When YCuSi [I41md] is calculated with DFT-r2SCAN, the unscreened Drude plasma energy is 4.16 eV, the minimum principal-axis bare plasma energy ħω_p,min is 4.10 eV, the lowest volume plasmon energy E_p is 14.89 eV, the plasmonic figure of merit −ε′/ε″ at 633 nm is 0.71, the solar absorptance at zero transmittance is 45 % and the visible transmittance T_vis at a film thickness of 10 nm is 52 %.